DFT results

Compound & Space group & System & Method & Remark & Result \\
\hline
bare TiN(100) vs. amorphous SiO2 (4.1 OH nm⁻²) & - & initial uptake of WF6 after the inhibitor bis(dimethylamino)dimethylsilane (100 Pa; a layer with a one-molecule gap in each cell wherever it stays), gas-phase precursor at a pressure of 10 Pa & transition-state theory on r2SCAN+rVV10 (no better than guessing on published processes) & this method missed its lab check on sticking probabilities; first steps on ideal surfaces, not a film's selectivity; one patch of a glass that a learned potential made; the slab has a lower form; this approach missed its lab check on selectivity & log10 of the uptake rate on TiN(100) over that on SiO2 (250 °C) 8.8 \\
amorphous InGaZnO4 (cooled at 3 K/ps) & - & Zn atom (bonded to 5 O; to 4 O without the defect; 3.97 Å from the defect) at an O vacancy holding one H (charge +1; as H on metal; the missing O was bonded to 1 In, 1 Ga and 2 Zn; nearest metals Zn at 1.7 Å, Zn at 1.8 Å, Ga at 2.1 Å, In at 3.0 Å and Zn at 3.2 Å) & LAK on r2SCAN geometries & such values missed their lab check; a learned potential made the glass; includes a lasting rearrangement of the glass & quadrupole coupling C_Q of ⁶⁷Zn -23.9 MHz \\
bare TiN(100) & - & tricarbonyl(2,3-dimethylbutadiene)ruthenium adsorbed on a full inhibitor layer of 3-hexyne (bound by hexyne → C6H9* + ½ H2; 2.8 per nm²), 1.78 nm² cell & transition-state theory on optB88-vdW//r2SCAN+rVV10 & not checked against measurements; its electronic state is in doubt; with estimated vibrations & log10 of the rate constant of molecular desorption in s⁻¹ (150 °C) 10.8; log10 of the rate constant of molecular desorption in s⁻¹ (250 °C) 12.5 \\
Si(110) slab with H atoms on the remaining surface sites & - & band of the Si-H stretch of SiH bonded to three Si (3 modes per cell) at the reacting site after the step SiHCl3(g) → SiHCl2* + Cl* (at two bonded surface atoms (bare Si and bare Si)), cell covering 1.3 square nanometres & r2SCAN+rVV10 & the product may have lower forms & harmonic wavenumber of the band's lowest mode 2177 cm-1; harmonic wavenumber of the band's highest mode 2181 cm-1 \\
AlMe2Cl adsorbed on β-Si3N4(0001) with 6.0 Si-H and 6.0 NH per nm² & - & coverage 0.67 per nm², intact & HSE06-D3//r2SCAN+rVV10 & not checked against measurements & adsorption energy (against half a free [AlMe2Cl]2 molecule) -0.58 eV \\
CaIrIn4 & No. 51 & relaxed using the r2SCAN functional, b the shortest axis and a the longest & LAK + Boltzmann transport with a constant mean free path & not checked against measurements & transverse orbital magnetoresistance Δρ/ρ (averaged over three axes, with field times mean free path at 100 T nm) 1.3 %; transverse orbital magnetoresistance Δρ/ρ (averaged over three axes, with field times mean free path at 1000 T nm) 41 %; longitudinal orbital magnetoresistance Δρ/ρ (averaged over three axes, with field times mean free path at 100 T nm) 0.42 %; longitudinal orbital magnetoresistance Δρ/ρ (averaged over three axes, with field times mean free path at 1000 T nm) 8.1 % \\
gaseous SnH2(NCMe) & - & name: (acetonitrile)dihydridotin & PBE0-D3(BJ)//ωB97X-D3(BJ) & not checked against measurements & vertical ionization energy 7.45 eV; adiabatic ionization energy 6.96 eV; adiabatic electron affinity (the anion is in loosely held pieces) 1.09 eV; anion vertical detachment energy (the anion is in loosely held pieces) 1.67 eV \\
atomic O adsorbed on θ-TaN(0001), with a full layer of NH in the places of the next N & - & 1.12 adsorbates per nm² & vdW-DF2 & an idealized termination; a bond of the surface opens & shortest bond from adsorbate O to surface Ta 1.77 Å \\
(100) boundary between ferroelectric domains with polarizations 180° apart in tetragonal PbTi0.667Zr0.333O3 & - & one random 180-site configuration & LDA on r2SCAN+rVV10 geometries & not checked against measurements; the walls aren't all flat; the path didn't fully converge; may not be converged with the cell's length & mean barrier for the wall to move one step, held flat 57 mJ/m² \\
calcium-doped Hf0.5Zr0.5O2 in the polar Pca2_1 phase, Ca on 3.12% of cation sites with compensating V_O on 1.56% of O sites & - & (001) thin film under +3% biaxial strain, one quasirandom Zr16Hf15CaO63 supercell & r2SCAN+rVV10 & - & effective coordination number of O 3.2; mean bond length of O 2.150 Å \\
tetragonal (P42/nmc) phase of Hf0.5Zr0.5O2 doped with Gd on 6.25% of cation sites, with 1.56% of the O sites vacant for charge compensation & - & on a (001) polar-phase template at +3% epitaxial strain, in its own energetically favored orientation, one Hf15Zr15Gd2O63 quasirandom configuration & HSE06 on r2SCAN+rVV10 geometries & not checked against measurements; the tetragonal cell is distorted, and is tetragonal only on average; 4f levels left out & highest filled level relative to the polar Pca21 film's (aligned at the anions) -0.03 eV; lowest empty level relative to the polar Pca21 film's (aligned at the anions) 0.60 eV \\
the gas-phase dissociative electron attachment e⁻ + InH2(SMe) → InH2 + SMe⁻ & - & - & ωB97M-V//ωB97X-D3(BJ) & not checked against measurements & thermochemical threshold energy at 0 K 1.31 eV \\
free-standing (001) slab of monoclinic (P21/c) ZrO2 with 6 cation layers & - & -3% in-plane biaxial strain, unpassivated & HSE06 on r2SCAN+rVV10 geometries & not checked against measurements; the k-mesh can miss a band edge & electron affinity (from the bulk band edge, mean of both faces) 3.11 eV \\
AlN & No. 186 & ordered alloy formed by replacing 1 out of every 8 Al atoms with Sn, wurtzite-type, uncharged Al7SnN8 cell in space group P3m1, [0001] tensile loading with all other stresses relaxed to zero & r2SCAN & run without spin, though a magnetic state lies lower at the highest stress & transverse strain (perpendicular to the load and to [2-1-10], at 1% tensile strain) -0.2 %; transverse strain (perpendicular to the load and to [2-1-10], at 2.5% tensile strain) -0.5 %; transverse strain (perpendicular to the load and to [2-1-10], at 5% tensile strain) -1.0 %; transverse strain (perpendicular to the load and to [2-1-10], at 7.5% tensile strain) -1.2 %; transverse strain (perpendicular to the load and to [2-1-10], at 10% tensile strain) -1.5 %; transverse strain (perpendicular to the load and to [2-1-10], at 11.2% tensile strain) -1.6 % \\
(111)-oriented bixbyite In2O3 with a clean surface & - & reaction In* + Hhfac(g) → In(hfac)* + H* (on O) at a top In atom (originally bonded to 5 O), simulation cell with a 1.78 nm² cross-section parallel to the surface & r2SCAN+rVV10 & not checked against measurements; a state may be metastable & reaction energy of the ligand's uptake -2.47 eV \\
CH3C(O)2N* → CH3C(O)N* + O* on Cu(111) & - & - & harmonic transition-state theory on rev-vdW-DF2 & this method missed its lab check on barriers & log10 of the forward rate constant in s⁻¹ (200 °C) 12.2; log10 of the forward rate constant in s⁻¹ (300 °C) 12.4; log10 of the forward rate constant in s⁻¹ (400 °C) 12.5; log10 of the backward rate constant in s⁻¹ (300 °C, per site at unit coverages) 0.0 \\
(O2)_Se in free-standing monolayer InSe & - & - & HSE06 & the carrier is lower when delocalised; one charge is never the lowest in HSE06 (negative U); such values missed their lab check & transition level above valence band (0/-1) 2.85 eV; transition level below conduction band (0/-1) -0.58 eV; transition level relative to the vacuum level (0/-1) -3.58 eV; transition level above valence band (-1/-2) 2.29 eV; transition level below conduction band (-1/-2) -0.02 eV; transition level relative to the vacuum level (-1/-2) -4.14 eV \\
Si-doped β-Ga2O3 (C2/m, 2.5% of Ga sites substituted, 9.5×10²⁰ cm⁻³) & - & ordered neutral dopants, site CN = 4 (O neighbors), undoped-host lattice (r2SCAN), w/o SOC & HSE06 on r2SCAN geometries & this method missed its lab check & computed change in the band gap on doping (between the host-like band edges) -0.107 eV \\
a-SiO2 with 4.1 F atoms/nm² & - & etch step (*O)SiF3 + HF(g) + HF(g) → *OH + HF(g) + SiF4(g) (HF breaking the last Si-O back bond, with a second HF as the proton's relay; once the site has reacted with 1 HF), Si site with initial Si-F bond lengths of 1.56, 1.57 and 1.57 Å and Si-O of 1.61 Å, cleavage of the 1.61 Å bond, 1.45 nm² surface cell & transition-state theory on HSE06-D3(BJ)//r2SCAN+rVV10 with a ωB97M-V cluster correction & r2SCAN+rVV10 missed its lab check on barriers; one patch of a glass that a learned potential made; one site of one small amorphous model; the surface is metastable, as it has a lower form & log10 of the rate constant of crossing the barrier in s⁻¹ (from the adsorbed state, 25 °C) -1.7; log10 of the rate constant of crossing the barrier in s⁻¹ (from the adsorbed state, 250 °C) 3.7; log10 of the rate constant of crossing the barrier in s⁻¹ (from the adsorbed state, 600 °C) 6.5 \\
an isolated pair of neutral P and Ni atoms & - & lowest electronic state found, relative to the separate atoms & scalar-relativistic Hartree-Fock & not checked against measurements & interaction energy (1.1 Å apart) 36.41 eV; interaction energy (1.2 Å apart) 24.22 eV; interaction energy (1.3 Å apart) 16.60 eV; interaction energy (1.4 Å apart) 11.72 eV; interaction energy (1.5 Å apart) 7.963 eV; interaction energy (1.6 Å apart) 5.403 eV \\
the gas-phase reaction Sn(NMe2)4 + H2O → Sn(NMe2)3(OH) + HNMe2 & - & - & transition-state theory on r2SCAN-D4//PBE0-D3(BJ) & not checked against measurements; the reactants first form a complex; the barrier from the reactants' complex may be much higher & log10 of the rate per molecule in s⁻¹ under 100 Pa of the co-reactant (200 °C) 4.5; log10 of the rate per molecule in s⁻¹ under 100 Pa of the co-reactant (300 °C) 4.2; log10 of the rate per molecule in s⁻¹ under 100 Pa of the co-reactant (400 °C) 4.1 \\
Mo(CH3NCH2) adsorbed on the Mo(111) surface & - & - & rev-vdW-DF2 & - & shortest bond from adsorbate Mo to surface Mo 2.43 Å; shortest bond from adsorbate C to surface Mo 2.27 Å; shortest bond from adsorbate N to surface Mo 2.16 Å; longest C-H bond length within the adsorbate 1.14 Å; Mo-N bond length within the adsorbate 2.19 Å; longest C-N bond length within the adsorbate 1.48 Å \\
Si(CH3)2(OC(CH3)(CHC(CH3)(O)))* → acac* + Si(CH3)2* on Ni(111) & - & acac: acetylacetonate & rev-vdW-DF2 & this method missed its lab check & activation barrier from the adsorbed reactant 0.56 eV \\
layered hexagonal Al0.75Sc0.25N doped with 2.08 cat% Y, held flat & - & zero pressure, one Al35Sc12YN48 SQS & HSE06 on r2SCAN+rVV10 geometries & not checked against measurements & highest filled level relative to the wurtzite phase's (aligned at the anions) 1.33 eV; lowest empty level relative to the wurtzite phase's (aligned at the anions) -0.43 eV \\